Relaxed structures from a DFT study of CHOH adsorbed on Rh(211) precovered with 2.8 CH2CHCH2 per nm²

They can include metastable forms and reference structures, such as a clean host or a free molecule. Learned potentials proposed many of the starting structures, and made any amorphous part.

A slab (C9H15Rh72), relaxed in rev-vdW-DF2 with the first 36 atoms held:
96
Lattice="10.4379 0 0 -2.0876 10.227 0 0 0 27.5" pbc="T T F"
Rh 9.394 0.852 6
Rh 7.307 2.557 6
Rh 5.219 4.261 6
Rh 3.131 5.966 6
Rh 1.044 7.67 6
Rh -1.044 9.375 6
Rh 3.479 0 6.778
Rh 1.392 1.704 6.778
Rh -0.696 3.409 6.778
Rh 7.654 5.114 6.778
Rh 5.567 6.818 6.778
Rh 3.479 8.523 6.778
Rh 5.915 0.852 7.556
Rh 3.827 2.557 7.556
Rh 1.74 4.261 7.556
Rh -0.348 5.966 7.556
Rh 8.002 7.67 7.556
Rh 5.915 9.375 7.556
Rh 0 0 8.334
Rh 8.35 1.704 8.334
Rh 6.263 3.409 8.334
Rh 4.175 5.114 8.334
Rh 2.088 6.818 8.334
Rh 0 8.523 8.334
Rh 2.436 0.852 9.112
Rh 0.348 2.557 9.112
Rh 8.698 4.261 9.112
Rh 6.611 5.966 9.112
Rh 4.523 7.67 9.112
Rh 2.436 9.375 9.112
Rh 6.959 0 9.89
Rh 4.871 1.704 9.89
Rh 2.783 3.409 9.89
Rh 0.696 5.114 9.89
Rh -1.392 6.818 9.89
Rh 6.959 8.523 9.89
Rh 7.296 2.541 10.649
Rh 1.031 7.659 10.646
Rh 9.387 0.829 10.674
Rh 5.206 4.241 10.651
Rh 3.119 5.946 10.652
Rh -1.064 9.367 10.661
Rh 1.371 1.677 11.412
Rh 9.732 3.392 11.39
Rh 7.642 5.093 11.399
Rh 5.547 6.796 11.406
Rh 3.47 8.501 11.401
Rh 1.376 10.214 11.401
Rh 5.929 0.849 12.184
Rh 3.824 2.563 12.219
Rh 1.744 4.264 12.191
Rh -0.329 5.967 12.208
Rh 8.007 7.682 12.179
Rh 5.909 9.387 12.216
Rh 8.355 1.711 13.015
Rh 6.27 3.397 13.03
Rh 4.179 5.104 13.012
Rh 2.081 6.82 13.024
Rh 0.008 8.517 13.002
Rh 0.008 0.007 13.243
Rh 2.47 0.853 13.722
Rh 0.327 2.585 13.683
Rh 8.683 4.247 13.702
Rh 6.591 5.926 13.695
Rh 4.499 7.626 13.699
Rh 2.431 9.35 13.689
Rh 8.98 6.773 14.434
Rh 6.919 8.406 14.434
Rh 4.885 1.648 14.456
Rh 2.779 3.395 14.47
Rh 0.655 5.098 14.47
Rh 4.83 10.167 14.49
C 0.309 0.117 15.375
H 1.404 0.291 15.546
H 10.178 0.992 15.725
C 8.216 9.071 15.976
C -1.265 7.979 16.141
H -0.203 8.271 16.104
H 3.873 5.016 16.281
H 1.829 6.554 16.347
C 6.815 0.944 16.438
C 5.669 1.841 16.386
C 3.211 4.146 16.38
C 1.178 5.672 16.414
H 7.808 1.401 16.532
H 5.901 2.904 16.525
C 1.807 4.391 16.529
C 4.599 9.766 16.588
H 7.433 9.15 16.747
H 3.606 9.342 16.774
H 1.201 3.577 16.941
H 4.798 1.502 16.972
H 3.627 3.322 16.962
H 0.257 5.821 16.982
H 8.943 7.289 16.966
H 5.423 9.177 16.991

A slab (C9H15Rh72), relaxed in rev-vdW-DF2 with the first 36 atoms held:
96
Lattice="10.4379 0 0 -2.0876 10.227 0 0 0 27.5" pbc="T T F"
Rh 9.394 0.852 6
Rh 7.307 2.557 6
Rh 5.219 4.261 6
Rh 3.131 5.966 6
Rh 1.044 7.67 6
Rh -1.044 9.375 6
Rh 3.479 0 6.778
Rh 1.392 1.704 6.778
Rh -0.696 3.409 6.778
Rh 7.654 5.114 6.778
Rh 5.567 6.818 6.778
Rh 3.479 8.523 6.778
Rh 5.915 0.852 7.556
Rh 3.827 2.557 7.556
Rh 1.74 4.261 7.556
Rh -0.348 5.966 7.556
Rh 8.002 7.67 7.556
Rh 5.915 9.375 7.556
Rh 0 0 8.334
Rh 8.35 1.704 8.334
Rh 6.263 3.409 8.334
Rh 4.175 5.114 8.334
Rh 2.088 6.818 8.334
Rh 0 8.523 8.334
Rh 2.436 0.852 9.112
Rh 0.348 2.557 9.112
Rh 8.698 4.261 9.112
Rh 6.611 5.966 9.112
Rh 4.523 7.67 9.112
Rh 2.436 9.375 9.112
Rh 6.959 0 9.89
Rh 4.871 1.704 9.89
Rh 2.783 3.409 9.89
Rh 0.696 5.114 9.89
Rh -1.392 6.818 9.89
Rh 6.959 8.523 9.89
Rh 9.379 0.84 10.65
Rh -1.057 9.36 10.649
Rh 7.291 2.543 10.653
Rh 5.204 4.245 10.661
Rh 3.117 5.95 10.654
Rh 1.032 7.652 10.655
Rh 1.375 1.687 11.409
Rh 9.723 3.399 11.403
Rh 7.641 5.099 11.404
Rh 5.551 6.799 11.405
Rh 3.468 8.512 11.399
Rh 1.373 10.216 11.401
Rh 5.91 0.866 12.185
Rh 3.84 2.555 12.223
Rh 1.741 4.274 12.193
Rh -0.35 5.968 12.236
Rh 8.014 7.671 12.192
Rh 5.929 9.383 12.209
Rh 8.346 1.707 13.024
Rh 6.26 3.416 13.031
Rh 4.166 5.109 13.033
Rh 2.098 6.826 13.028
Rh 0.011 8.528 13.004
Rh 8.34 10.224 13.023
Rh 2.41 0.843 13.7
Rh 0.323 2.539 13.69
Rh 8.664 4.253 13.701
Rh 6.595 5.952 13.698
Rh 4.509 7.664 13.704
Rh 2.419 9.36 13.689
Rh 4.817 10.201 14.44
Rh 4.835 1.651 14.502
Rh 2.708 3.375 14.452
Rh 0.647 5.054 14.489
Rh -1.381 6.852 14.48
Rh 6.898 8.467 14.457
H -0.281 8.876 15.919
C -0.674 7.891 16.195
C 7.075 0.784 16.352
H 8.072 1.232 16.442
C 5.958 1.713 16.413
C 2.759 4.172 16.387
C 1.646 5.109 16.439
C 7.463 8.906 16.413
H 7.911 9.909 16.388
H 6.188 2.783 16.48
H 3.756 4.606 16.535
H 1.883 6.174 16.55
C 8.38 7.796 16.512
C 4.622 1.281 16.606
C 0.304 4.665 16.573
H 0.121 3.598 16.73
H 0.037 7.255 16.723
H 4.439 0.217 16.79
H 2.587 3.259 16.977
H -0.465 5.32 16.983
H 8.018 6.899 17.027
H 6.562 8.833 17.03
H 4.859 10.104 16.963
H 3.896 1.955 17.051

A slab (C9H15Rh72), relaxed in rev-vdW-DF2 with the first 36 atoms held:
96
Lattice="10.4379 0 0 -2.0876 10.227 0 0 0 27.5" pbc="T T F"
Rh 9.394 0.852 6
Rh 7.307 2.557 6
Rh 5.219 4.261 6
Rh 3.131 5.966 6
Rh 1.044 7.67 6
Rh -1.044 9.375 6
Rh 3.479 0 6.778
Rh 1.392 1.704 6.778
Rh -0.696 3.409 6.778
Rh 7.654 5.114 6.778
Rh 5.567 6.818 6.778
Rh 3.479 8.523 6.778
Rh 5.915 0.852 7.556
Rh 3.827 2.557 7.556
Rh 1.74 4.261 7.556
Rh -0.348 5.966 7.556
Rh 8.002 7.67 7.556
Rh 5.915 9.375 7.556
Rh 0 0 8.334
Rh 8.35 1.704 8.334
Rh 6.263 3.409 8.334
Rh 4.175 5.114 8.334
Rh 2.088 6.818 8.334
Rh 0 8.523 8.334
Rh 2.436 0.852 9.112
Rh 0.348 2.557 9.112
Rh 8.698 4.261 9.112
Rh 6.611 5.966 9.112
Rh 4.523 7.67 9.112
Rh 2.436 9.375 9.112
Rh 6.959 0 9.89
Rh 4.871 1.704 9.89
Rh 2.783 3.409 9.89
Rh 0.696 5.114 9.89
Rh -1.392 6.818 9.89
Rh 6.959 8.523 9.89
Rh 9.38 0.84 10.649
Rh -1.056 9.36 10.649
Rh 7.291 2.543 10.653
Rh 5.203 4.245 10.661
Rh 3.117 5.951 10.655
Rh 1.032 7.652 10.656
Rh 1.376 1.687 11.409
Rh 9.724 3.399 11.403
Rh 7.641 5.098 11.404
Rh 5.551 6.799 11.405
Rh 3.468 8.513 11.4
Rh 1.373 10.216 11.401
Rh 5.91 0.866 12.185
Rh 3.84 2.554 12.224
Rh 1.741 4.274 12.194
Rh -0.349 5.968 12.234
Rh 8.015 7.67 12.191
Rh 5.929 9.383 12.209
Rh 8.348 1.706 13.023
Rh 6.26 3.416 13.03
Rh 4.165 5.108 13.035
Rh 2.098 6.826 13.03
Rh 0.012 8.529 13.004
Rh 8.341 10.223 13.025
Rh 2.415 0.842 13.701
Rh 0.324 2.539 13.689
Rh 8.664 4.254 13.7
Rh 6.595 5.95 13.697
Rh 4.509 7.663 13.704
Rh 2.42 9.365 13.692
Rh 4.821 10.197 14.438
Rh 4.844 1.663 14.504
Rh 2.705 3.371 14.455
Rh 0.643 5.053 14.49
Rh -1.379 6.855 14.48
Rh 6.899 8.46 14.457
H -0.283 8.883 15.918
C -0.656 7.89 16.195
C 7.128 0.761 16.349
H 8.142 1.171 16.433
C 6.051 1.733 16.386
H 6.328 2.794 16.396
C 2.706 4.115 16.411
C 7.465 8.86 16.42
H 7.899 9.869 16.412
C 1.615 5.075 16.457
C 8.402 7.766 16.515
C 4.7 1.374 16.625
H 3.708 4.52 16.601
C 0.261 4.662 16.567
H 1.875 6.133 16.581
H 0.052 3.597 16.716
H 0.074 7.263 16.707
H 4.47 0.328 16.853
H 2.493 3.187 16.963
H -0.497 5.33 16.972
H 8.058 6.861 17.029
H 6.563 8.767 17.033
H 4.875 10.095 16.97
H 4.027 2.102 17.07

A slab (C9H15Rh72), relaxed in rev-vdW-DF2 with the first 36 atoms held:
96
Lattice="10.4379 0 0 -2.0876 10.227 0 0 0 27.5" pbc="T T F"
Rh 9.394 0.852 6
Rh 7.307 2.557 6
Rh 5.219 4.261 6
Rh 3.131 5.966 6
Rh 1.044 7.67 6
Rh -1.044 9.375 6
Rh 3.479 0 6.778
Rh 1.392 1.704 6.778
Rh -0.696 3.409 6.778
Rh 7.654 5.114 6.778
Rh 5.567 6.818 6.778
Rh 3.479 8.523 6.778
Rh 5.915 0.852 7.556
Rh 3.827 2.557 7.556
Rh 1.74 4.261 7.556
Rh -0.348 5.966 7.556
Rh 8.002 7.67 7.556
Rh 5.915 9.375 7.556
Rh 0 0 8.334
Rh 8.35 1.704 8.334
Rh 6.263 3.409 8.334
Rh 4.175 5.114 8.334
Rh 2.088 6.818 8.334
Rh 0 8.523 8.334
Rh 2.436 0.852 9.112
Rh 0.348 2.557 9.112
Rh 8.698 4.261 9.112
Rh 6.611 5.966 9.112
Rh 4.523 7.67 9.112
Rh 2.436 9.375 9.112
Rh 6.959 0 9.89
Rh 4.871 1.704 9.89
Rh 2.783 3.409 9.89
Rh 0.696 5.114 9.89
Rh -1.392 6.818 9.89
Rh 6.959 8.523 9.89
Rh 9.38 0.843 10.646
Rh 3.118 5.952 10.65
Rh -1.058 9.355 10.65
Rh 7.286 2.55 10.662
Rh 5.212 4.24 10.667
Rh 1.029 7.648 10.658
Rh 1.376 1.688 11.4
Rh 9.721 3.401 11.4
Rh 7.633 5.086 11.414
Rh 5.551 6.796 11.395
Rh 3.47 8.508 11.395
Rh 1.372 10.208 11.401
Rh 5.917 0.862 12.175
Rh 3.834 2.57 12.192
Rh 1.738 4.274 12.183
Rh -0.35 5.958 12.249
Rh 8.013 7.67 12.194
Rh 5.93 9.38 12.207
Rh 10.428 0 13.022
Rh 8.354 1.7 13.003
Rh 4.165 5.113 13.017
Rh 2.102 6.816 13.031
Rh 0.009 8.524 13.003
Rh 6.257 3.415 13.246
Rh 2.411 0.835 13.698
Rh 0.341 2.531 13.685
Rh 8.697 4.258 13.713
Rh 6.589 5.996 13.686
Rh 4.505 7.658 13.704
Rh 2.411 9.341 13.692
Rh 4.814 1.597 14.434
Rh 2.731 3.36 14.446
Rh 4.793 10.186 14.439
Rh 0.671 5.042 14.505
Rh -1.381 6.851 14.48
Rh 6.904 8.501 14.463
C 6.543 3.519 15.389
H 7.638 3.687 15.558
H 5.977 4.4 15.727
C 6.089 2.251 15.991
H -0.282 8.806 15.988
H 8.103 1.444 16.137
C 7.04 1.155 16.162
C -0.766 7.854 16.236
H 7.967 10.019 16.327
C 2.806 4.004 16.428
C 7.447 9.054 16.398
C 1.698 4.948 16.481
C 8.27 7.878 16.511
H 3.795 4.442 16.615
C 0.34 4.543 16.567
H 1.949 6.007 16.623
H 5.277 2.325 16.735
H 0.122 3.476 16.682
H -0.136 7.169 16.806
H 6.802 0.458 16.979
H 2.643 3.057 16.967
H -0.41 5.206 17
H 7.828 7.011 17.013
H 6.538 9.073 17.007

A slab (C10H17ORh72), relaxed in rev-vdW-DF2 with the first 36 atoms held:
100
Lattice="10.4379 0 0 -2.0876 10.227 0 0 0 25" pbc="T T F"
Rh 9.394 0.852 6
Rh 7.307 2.557 6
Rh 5.219 4.261 6
Rh 3.131 5.966 6
Rh 1.044 7.67 6
Rh -1.044 9.375 6
Rh 3.479 0 6.778
Rh 1.392 1.704 6.778
Rh -0.696 3.409 6.778
Rh 7.654 5.114 6.778
Rh 5.567 6.818 6.778
Rh 3.479 8.523 6.778
Rh 5.915 0.852 7.556
Rh 3.827 2.557 7.556
Rh 1.74 4.261 7.556
Rh -0.348 5.966 7.556
Rh 8.002 7.67 7.556
Rh 5.915 9.375 7.556
Rh 0 0 8.334
Rh 8.35 1.704 8.334
Rh 6.263 3.409 8.334
Rh 4.175 5.114 8.334
Rh 2.088 6.818 8.334
Rh 0 8.523 8.334
Rh 2.436 0.852 9.112
Rh 0.348 2.557 9.112
Rh 8.698 4.261 9.112
Rh 6.611 5.966 9.112
Rh 4.523 7.67 9.112
Rh 2.436 9.375 9.112
Rh 6.959 0 9.89
Rh 4.871 1.704 9.89
Rh 2.783 3.409 9.89
Rh 0.696 5.114 9.89
Rh -1.392 6.818 9.89
Rh 6.959 8.523 9.89
Rh 7.299 2.543 10.649
Rh 5.213 4.256 10.642
Rh 3.13 5.96 10.64
Rh 9.388 0.839 10.656
Rh 1.028 7.661 10.65
Rh -1.059 9.365 10.659
Rh 1.378 1.699 11.433
Rh 9.74 3.373 11.441
Rh 7.643 5.091 11.41
Rh 5.556 6.802 11.398
Rh 3.459 8.509 11.403
Rh 1.366 10.217 11.423
Rh 5.925 0.856 12.181
Rh 3.82 2.554 12.174
Rh 1.727 4.279 12.194
Rh -0.346 5.969 12.188
Rh 7.996 7.681 12.244
Rh 5.924 9.37 12.194
Rh 8.329 1.692 13.013
Rh 6.258 3.396 13.018
Rh 4.167 5.11 13.025
Rh 2.092 6.815 13.009
Rh -0.003 8.521 13.013
Rh 8.333 10.221 13
Rh 8.681 4.258 13.693
Rh 6.598 5.928 13.693
Rh 4.488 7.65 13.678
Rh 2.419 9.375 13.698
Rh 2.396 0.809 13.791
Rh 0.313 2.548 13.849
Rh 4.844 1.702 14.464
Rh 2.847 3.409 14.488
Rh 0.732 5.123 14.47
Rh 9.035 6.784 14.461
Rh 6.858 8.433 14.523
Rh 4.819 10.168 14.459
H 5.519 4.481 15.51
C 1.678 0.598 15.775
H 9.398 1.285 15.768
C -0.357 2.132 15.839
H -1.094 9.968 15.766
C 4.305 3.046 15.889
C 1.035 1.886 15.966
H 0.179 8.173 16.099
H 2.113 6.607 16.19
H 9.658 3.029 16.302
O 5.135 4.033 16.314
C -0.542 7.368 16.284
H 2.578 0.43 16.383
H 1.637 2.678 16.435
C 1.421 5.772 16.355
C 0.034 6.066 16.515
H 5.323 7.296 16.495
C 6.294 7.804 16.501
C 5.124 10.053 16.524
C 6.318 9.22 16.578
H 3.908 2.537 16.794
H 7.327 0.85 16.902
H 1.845 4.945 16.933
H 7.099 7.219 16.946
H -1.374 7.66 16.933
H 4.2 9.572 16.879
H 7.252 9.702 16.889
H -0.594 5.326 17.022

A slab (C10H17ORh72), relaxed in rev-vdW-DF2 with the first 36 atoms held:
100
Lattice="10.4379 0 0 -2.0876 10.227 0 0 0 25" pbc="T T F"
Rh 9.394 0.852 6
Rh 7.307 2.557 6
Rh 5.219 4.261 6
Rh 3.131 5.966 6
Rh 1.044 7.67 6
Rh -1.044 9.375 6
Rh 3.479 0 6.778
Rh 1.392 1.704 6.778
Rh -0.696 3.409 6.778
Rh 7.654 5.114 6.778
Rh 5.567 6.818 6.778
Rh 3.479 8.523 6.778
Rh 5.915 0.852 7.556
Rh 3.827 2.557 7.556
Rh 1.74 4.261 7.556
Rh -0.348 5.966 7.556
Rh 8.002 7.67 7.556
Rh 5.915 9.375 7.556
Rh 0 0 8.334
Rh 8.35 1.704 8.334
Rh 6.263 3.409 8.334
Rh 4.175 5.114 8.334
Rh 2.088 6.818 8.334
Rh 0 8.523 8.334
Rh 2.436 0.852 9.112
Rh 0.348 2.557 9.112
Rh 8.698 4.261 9.112
Rh 6.611 5.966 9.112
Rh 4.523 7.67 9.112
Rh 2.436 9.375 9.112
Rh 6.959 0 9.89
Rh 4.871 1.704 9.89
Rh 2.783 3.409 9.89
Rh 0.696 5.114 9.89
Rh -1.392 6.818 9.89
Rh 6.959 8.523 9.89
Rh 5.213 4.256 10.643
Rh 3.13 5.961 10.641
Rh 9.384 0.841 10.657
Rh 7.299 2.543 10.656
Rh 1.029 7.66 10.652
Rh -1.058 9.365 10.654
Rh 1.372 1.692 11.437
Rh 9.746 3.38 11.438
Rh 7.643 5.093 11.408
Rh 5.552 6.806 11.398
Rh 3.456 8.513 11.403
Rh 1.364 10.216 11.427
Rh 5.929 0.849 12.199
Rh 3.822 2.559 12.174
Rh 1.729 4.282 12.197
Rh -0.344 5.965 12.188
Rh 8.007 7.68 12.214
Rh 5.903 9.386 12.198
Rh 8.337 1.706 13.016
Rh 6.26 3.407 13.02
Rh 4.168 5.109 13.025
Rh 2.096 6.816 13.014
Rh -0.013 8.51 13.02
Rh 8.325 10.206 13.001
Rh 8.674 4.257 13.693
Rh 6.596 5.962 13.699
Rh 4.502 7.639 13.681
Rh 2.397 9.364 13.69
Rh 2.4 0.809 13.785
Rh 0.319 2.548 13.834
Rh 4.829 1.712 14.457
Rh 2.84 3.416 14.488
Rh 0.721 5.136 14.475
Rh 9.002 6.766 14.462
Rh 6.872 8.484 14.481
Rh 4.788 10.15 14.504
H 5.499 4.519 15.517
H 9.542 1.153 15.727
C 1.791 0.571 15.798
C -0.271 2.041 15.82
H -0.962 9.928 15.807
C 4.301 3.063 15.885
C 1.126 1.845 15.976
H 1.948 6.763 16.204
H 9.689 2.901 16.297
O 5.129 4.048 16.314
H 2.709 0.428 16.384
C 1.395 5.828 16.36
C -0.799 7.104 16.427
H -0.226 8.04 16.436
H 1.696 2.657 16.451
C -0.015 5.895 16.545
C 6.537 8.875 16.526
C 4.138 9.725 16.517
H 3.741 8.705 16.565
C 5.538 9.934 16.577
H 3.91 2.551 16.792
H 5.56 0.272 16.909
H 7.966 0.709 16.859
H 1.964 5.051 16.878
H 6.189 7.89 16.875
H 7.514 9.151 16.944
H -0.52 5.027 16.983
H 8.721 7.135 17.025

A slab (C10H17ORh72), relaxed in rev-vdW-DF2 with the first 36 atoms held:
100
Lattice="10.4379 0 0 -2.0876 10.227 0 0 0 25" pbc="T T F"
Rh 9.394 0.852 6
Rh 7.307 2.557 6
Rh 5.219 4.261 6
Rh 3.131 5.966 6
Rh 1.044 7.67 6
Rh -1.044 9.375 6
Rh 3.479 0 6.778
Rh 1.392 1.704 6.778
Rh -0.696 3.409 6.778
Rh 7.654 5.114 6.778
Rh 5.567 6.818 6.778
Rh 3.479 8.523 6.778
Rh 5.915 0.852 7.556
Rh 3.827 2.557 7.556
Rh 1.74 4.261 7.556
Rh -0.348 5.966 7.556
Rh 8.002 7.67 7.556
Rh 5.915 9.375 7.556
Rh 0 0 8.334
Rh 8.35 1.704 8.334
Rh 6.263 3.409 8.334
Rh 4.175 5.114 8.334
Rh 2.088 6.818 8.334
Rh 0 8.523 8.334
Rh 2.436 0.852 9.112
Rh 0.348 2.557 9.112
Rh 8.698 4.261 9.112
Rh 6.611 5.966 9.112
Rh 4.523 7.67 9.112
Rh 2.436 9.375 9.112
Rh 6.959 0 9.89
Rh 4.871 1.704 9.89
Rh 2.783 3.409 9.89
Rh 0.696 5.114 9.89
Rh -1.392 6.818 9.89
Rh 6.959 8.523 9.89
Rh 9.385 0.834 10.65
Rh 7.301 2.557 10.641
Rh 5.214 4.257 10.645
Rh 3.119 5.957 10.649
Rh 1.031 7.662 10.657
Rh -1.051 9.359 10.658
Rh 1.384 1.676 11.427
Rh 9.732 3.39 11.402
Rh 7.638 5.099 11.402
Rh 5.548 6.807 11.41
Rh 3.441 8.518 11.443
Rh 1.387 10.214 11.435
Rh 5.933 0.845 12.197
Rh 3.829 2.551 12.177
Rh 1.741 4.275 12.183
Rh -0.357 5.974 12.194
Rh 8.021 7.662 12.231
Rh 5.912 9.379 12.186
Rh 8.353 1.714 13.005
Rh 6.259 3.402 13.033
Rh 4.163 5.116 13.02
Rh 2.082 6.799 13.014
Rh -0.01 8.504 12.998
Rh 8.343 10.217 13.015
Rh 0.347 2.546 13.699
Rh 8.686 4.225 13.681
Rh 6.574 5.957 13.692
Rh 4.518 7.671 13.7
Rh 2.392 0.807 13.791
Rh 2.426 9.344 13.849
Rh 6.993 0.07 14.481
Rh 4.843 1.762 14.49
Rh 2.782 3.385 14.462
Rh 0.651 5.057 14.46
Rh 8.976 6.709 14.524
Rh 6.893 8.485 14.465
H 5.38 4.585 15.515
H 1.429 7.775 15.746
H -0.518 9.456 15.747
C 2.275 0.068 15.774
C 2.113 8.62 15.833
C 4.199 3.121 15.891
H 9.075 1.095 15.987
C 1.577 9.927 15.972
C 8.419 0.256 16.249
O 5.013 4.121 16.318
H 3.073 8.389 16.304
H 4.313 0.449 16.448
H 1.923 0.918 16.375
C 6.967 9.197 16.437
H 8.158 5.027 16.528
C 0.484 5.292 16.529
C 8.503 6.067 16.521
C 7.065 0.553 16.562
C -0.541 6.322 16.58
H 6.795 1.599 16.734
H 8.033 9.229 16.695
H 3.775 2.633 16.795
H 0.17 4.296 16.875
H 1.472 5.584 16.91
H -0.224 7.328 16.874
H 7.812 6.777 16.974
H 6.394 8.475 17.038
H 4.399 10.049 17.138

A slab (C10H17ORh72), relaxed in rev-vdW-DF2 with the first 36 atoms held:
100
Lattice="10.4379 0 0 -2.0876 10.227 0 0 0 25" pbc="T T F"
Rh 9.394 0.852 6
Rh 7.307 2.557 6
Rh 5.219 4.261 6
Rh 3.131 5.966 6
Rh 1.044 7.67 6
Rh -1.044 9.375 6
Rh 3.479 0 6.778
Rh 1.392 1.704 6.778
Rh -0.696 3.409 6.778
Rh 7.654 5.114 6.778
Rh 5.567 6.818 6.778
Rh 3.479 8.523 6.778
Rh 5.915 0.852 7.556
Rh 3.827 2.557 7.556
Rh 1.74 4.261 7.556
Rh -0.348 5.966 7.556
Rh 8.002 7.67 7.556
Rh 5.915 9.375 7.556
Rh 0 0 8.334
Rh 8.35 1.704 8.334
Rh 6.263 3.409 8.334
Rh 4.175 5.114 8.334
Rh 2.088 6.818 8.334
Rh 0 8.523 8.334
Rh 2.436 0.852 9.112
Rh 0.348 2.557 9.112
Rh 8.698 4.261 9.112
Rh 6.611 5.966 9.112
Rh 4.523 7.67 9.112
Rh 2.436 9.375 9.112
Rh 6.959 0 9.89
Rh 4.871 1.704 9.89
Rh 2.783 3.409 9.89
Rh 0.696 5.114 9.89
Rh -1.392 6.818 9.89
Rh 6.959 8.523 9.89
Rh 9.385 0.834 10.649
Rh 7.301 2.557 10.641
Rh 5.214 4.257 10.645
Rh 3.119 5.957 10.649
Rh 1.031 7.661 10.656
Rh -1.051 9.359 10.658
Rh 1.384 1.676 11.427
Rh 9.733 3.39 11.402
Rh 7.638 5.099 11.402
Rh 5.548 6.807 11.41
Rh 3.441 8.517 11.443
Rh 1.387 10.213 11.435
Rh 5.933 0.845 12.197
Rh 3.828 2.55 12.178
Rh 1.741 4.275 12.184
Rh -0.357 5.974 12.194
Rh 8.021 7.661 12.232
Rh 5.912 9.379 12.186
Rh 8.354 1.714 13.005
Rh 6.259 3.402 13.034
Rh 4.163 5.115 13.02
Rh 2.082 6.799 13.013
Rh -0.01 8.503 12.998
Rh 8.343 10.217 13.015
Rh 0.347 2.545 13.698
Rh 8.687 4.226 13.681
Rh 6.575 5.957 13.692
Rh 4.519 7.67 13.7
Rh 2.393 0.805 13.791
Rh 2.427 9.343 13.85
Rh 6.994 0.071 14.481
Rh 4.844 1.761 14.489
Rh 2.782 3.383 14.463
Rh 0.653 5.057 14.46
Rh 8.976 6.711 14.523
Rh 6.893 8.486 14.465
H 5.38 4.58 15.516
H 1.443 7.762 15.744
H -0.51 9.441 15.743
C 2.282 0.055 15.772
C 2.123 8.609 15.832
C 4.199 3.116 15.892
H 9.07 1.107 15.982
C 1.584 9.915 15.97
C 8.417 0.267 16.247
O 5.013 4.116 16.32
H 3.084 8.381 16.301
H 4.319 0.438 16.446
H 1.928 0.902 16.375
C 6.969 9.209 16.434
H 8.144 5.046 16.535
C 0.478 5.257 16.532
C 8.511 6.078 16.523
C 7.064 0.56 16.562
C -0.528 6.304 16.579
H 6.79 1.605 16.733
H 8.036 9.245 16.686
H 3.775 2.628 16.796
H 0.143 4.264 16.865
H 1.468 5.529 16.922
H -0.191 7.306 16.869
H 7.838 6.804 16.98
H 6.402 8.486 17.038
H 4.4 10.054 17.14
